Calculated properties

According to r2SCAN with semicore states, a Zn atom (bonded to 4 O at 1.94 to 2.07 Å) in a-InGaZnO$_4$ (quenched structure 5, no defects) (remark: such values missed their lab check; a learned potential made the glass) has a C_Q (e²qQ/h) of ⁶⁷Zn of 19.3 MHz.
At the rev-vdW-DF2 level, the reaction IrF$_2$* + H* → IrF* + HF* on the Ir(211) surface (remark: this method missed its lab check) shows a reaction barrier referenced to the separately adsorbed reactants of 0.66 eV.
According to r²SCAN, Mo self-diffusion along the Σ13 (431)[-111] symmetric tilt grain boundary in bcc Mo (remark: this method missed its lab check) has a Q ∥ [$\bar{1}$11] (incl. any defect formation) of 2.72 eV, a Q ∥ [2$\bar{5}$7] (incl. any defect formation) of 2.72 eV and a change in diffusion activation energy from bulk to boundary (direction of lowest activation energy) of -1.70 eV.
According to HISS, the Hf vacancy ($\mathrm{V_{Hf}}$) in HfO$_2$ [Pca2$_1$] (overall spin moment 0 μB when the defect charge is -2, 1 μB when it is -3, metastable arrangement when it is -3) (remark: a lower electronic state was found; one charge is never the lowest (negative U); one vibration describes it poorly; such barriers missed their lab check, and real ones can be far lower) has a classical thermal barrier for hole capture from the 1D configuration-coordinate model, starting charge state -3 of 0.48 eV.
At the RPBE level, Al2O3 [R-3c] (corundum-type structure, in shear on (0001) along [1-100], other stresses relaxed) shows a true shear stress τ at γ = 17.5% of 12.8 GPa, a true shear stress τ at γ = 19.2% of 12.5 GPa and a true shear stress τ at γ = 21% of 12.0 GPa.
At the HSE06 on r2SCAN geometries level, an O atom (bonded to 2 In, 1 Ga and 1 Zn at 1.91 to 2.53 Å) in amorphous multicomponent oxide with In, Ga and Zn cations in a mole ratio of 2:1:1 (quenched structure 1, no defects) (remark: such values missed their lab check; a learned potential made the glass) shows a ¹⁷O QCC (C_Q) of 4.60 MHz.
At the transition-state theory on HSE06-D3(BJ)//r2SCAN+rVV10 level, the reaction N-[C3H7Cl2Si]* + Ru(EtCp)2 → N-Ru(EtCp)* + [C3H7Cl2Si]EtCp (Ru(EtCp)2 = bis(ethylcyclopentadienyl)ruthenium) at a full inhibitor layer of trichloro(propyl)silane (bound by Si(nPr)Cl3 + H* → SiC3H7Cl2* + HCl; 2.6 per nm²) on a-Si$_3$N$_4$ with 4.3 NH$_2$/nm² and 4.3 NH/nm² (in-plane cell area 1.16 nm², pressure of the gas 10 Pa) (remark: not checked against measurements; from a constrained structure, not a true saddle; its edge-sharing tetrahedra may be unusually reactive; one patch of a glass that a learned potential made; the slab has a lower form; with estimated vibrations) shows a common logarithm of the forward reaction rate coefficient (per second, from the adsorbed state) at 250 °C of -48.7.
At the rev-vdW-DF2//r2SCAN+rVV10 level, the Ru(0001) surface carrying 15.9 adsorbed fluorine atoms per nm², with no termination before adsorption (surface area of 0.76 nm² per cell) (remark: r2SCAN+rVV10 missed its lab check on level shifts) shows a φ of 7.49 eV and a ΔWF vs. unmodified surface of 2.26 eV.
At the r2SCAN+rVV10 level, the band of the symmetric C-H stretch of CH3 bonded to N (3 modes per cell) at the reacting site after the step O-H* + Hf(NEtMe)4 → O-Hf(NEtMe)3* + HNEtMe on OH/H-terminated Si(100)-(2×1) (one of each per dimer, all OH on the same side of the dimer row) (in-plane cell area of 1.2 nm²) (remark: not checked against measurements; this method's intensities are noisy on Si and Ge, and weak ones by twofold or more; the product may have lower forms) shows an out-of-plane IR intensity per cell of 100 km/mol.
At the HSE06 ΔSCF on r2SCAN geometries level, an O atom (neighbours Ga at 1.83 Å (which has 4 O), In at 2.03 Å (5 O), In at 2.26 Å (5 O); 2.41 Å from the defect) at interstitial H (charge -1; as H on metal; nearest metals Ga at 1.8 Å, In at 1.9 Å, Ga at 2.8 Å, In at 3.1 Å and In at 3.3 Å) in amorphous multicomponent oxide with In, Ga and Zn cations in a mole ratio of 2:2:1 (remark: not checked against measurements; a learned potential made the glass; usually not the lowest form at this charge; without the cell's charged background, about 0.2 eV higher per unit of positive charge) shows a XPS chemical shift ΔE$_b$ of the O 1s level relative to its mean in the defect-free film of -0.93 eV.
According to ωB97M-V without VV10//ωB97X-D3(BJ), gaseous AuMe (name: methylgold) has a net dipole moment of 0.80 D.
According to r2SCAN on r2SCAN+rVV10 geometries, reacted SiHMe3 (split into C2H7Si (on Al and N) and CH3 (on Al)) on bare AlN(10-10) (coverage 1.08 per nm²) (remark: other products may be lower) has a vacuum level (VL) shift due to the adsorbate, referenced to the adsorbate-free surface of -0.30 eV.
According to one-shot HSE06 on r2SCAN+rVV10 orbitals and geometries, a t-ZrO$_2$ (110) slab in vacuum (P42/nmc, 8 cation layers) (indexing cell 3.6 Å × 3.6 Å × 5.2 Å, H$_2$O uptake of 2 per 26 Å² per side) (remark: this method missed its lab check; sensitive to the arrangement of H; the k-mesh can miss a band edge) has an IE from the bulk valence band edge (two-face mean) of 6.80 eV.
According to scalar-relativistic ωB97M-V, an isolated pair of neutral Nb and Xe atoms (lowest electronic state found, relative to the separate atoms) (remark: not checked against measurements) has an interaction energy at a separation of 2.4 Å of 1.065 eV, an interaction energy at a separation of 2.6 Å of 0.317 eV, an interaction energy at a separation of 2.8 Å of 0.037 eV and an interaction energy at a separation of 3 Å of -0.044 eV.
At the HSE06+rVV10 on r2SCAN+rVV10 geometries level, single Hf atom on freestanding monolayer 1H-WSe$_2$ with a V_W defect (adsorbed state reached from the upper face, periodic substrate layer of 80 atoms) shows a HOMO energy relative to the vacuum level on the atom's side of -5.53 eV and an absolute LUMO level on the vacuum scale, atom side of -4.95 eV.
According to RPBE//rev-vdW-DF2, the reaction CH3N(C)CH2CCH2* → CH3N(C)CH2CCH* + H* on Ni(111) (remark: not checked against measurements) has an energy of reaction with all species adsorbed separately of -0.68 eV.
At the DD-r2SCAN + one-dimensional multiphonon theory with HSE06 coupling level, a vacancy–Ti defect pair ($\mathrm{V_{C}}$–$\mathrm{Ti_{Si}}$) in 4H-SiC (hk pair with h on the C sublattice and k on the Si sublattice, net magnetic moment 0 μB when the charge is 0 and 1 μB when it is -1) (remark: the spin is unsure; a lower electronic state was found; from an extrapolated curve; such values missed their lab check badly, and real capture can be far faster) shows an electron capture cross section by direct multiphonon emission at 300 K for the defect in charge state 0 of 6.2e-21 cm².
At the ωB97M-V without VV10//ωB97X-D3(BJ) level, gaseous ZrCl(NH2)3 (name: triamidochlorozirconium) shows a net dipole moment of 2.80 D.
According to CCSD(T)//ωB97X-D3(BJ), the gas-phase dissociative ionization e⁻ + borazine → H5B3N3⁺ (SMILES [B]1NBNBN1) + H + 2 e⁻ (remark: not checked against measurements) has a reaction threshold energy from thermochemistry at 0 K of 11.35 eV.
At the PBE0-D3(BJ)//ωB97X-D3(BJ) level, the splitting of a free WF$_5$(SH) molecule into neutral WF$_4$(SH) and F fragments (remark: not checked against measurements) shows a bond dissociation energy D_0 of 4.10 eV.
At the RPBE level, a regular Zn-O bond near the interface of amorphous Al2O3 on amorphous InGaZn4O7 (0.1 Å into the amorphous InGaZn4O7 from interface 2, total charge 0, reaction: Zn-O + H2O → Zn-OH + H-O) (remark: one path at one site in one model; the bonds that change differ from those named; an end point may not be fully relaxed; not checked against measurements) shows an energy of the initial state with respect to the neutral site plus free H$_2$O of 1.16 eV.
At the transition-state theory on ωB97M-V//r2SCAN+rVV10 level, the reaction Hhfac → hfac* + H* (by O-H scission, opening one of the surface's Si-O bonds; Hhfac = hexafluoroacetylacetone (enol)) on SiOCH, modeled as methylated amorphous SiO$_2$ with 2.8 Si-CH$_3$ and 1.4 OH per nm² (in-plane cell area 1.45 nm², pressure of the gas 10 Pa) (remark: r2SCAN+rVV10 missed its lab check on sticking probabilities; one patch of a glass that a learned potential made; the product can fall back, so it assumes a further step that takes 1 s; the slab may have a lower form; with estimated vibrations) shows a log10 of the site-normalised net rate (s⁻¹) at 150 °C, parallel reactions not considered of -16.3, a log10 of the site-normalised net rate (s⁻¹) at 250 °C, parallel reactions not considered of -16.0, a log10 of the site-normalised net rate (s⁻¹) at 350 °C, parallel reactions not considered of -15.8 and a log10 of the site-normalised net rate (s⁻¹) at 450 °C, parallel reactions not considered of -15.6.
At the CCSD(T)//ωB97X-D3(BJ) level, the gas-phase dissociative electron attachment e⁻ + Si(vinyl)Cl → SiCl⁻ + C2H3 (remark: not checked against measurements) shows a reaction threshold energy from thermochemistry at 0 K of 2.36 eV.
At the rev-vdW-DF2 level, the reaction Al(C2H5)2(acac)* → Al(C2H5)(acac)* + C2H5* on Al/Ir-terminated IrAl(110) (acac: acetylacetonate) (remark: this method puts whole depositions too far uphill; a bond is so stretched that an adsorbate may be little more than its pieces) shows an energy of reaction with all species adsorbed separately of -0.78 eV.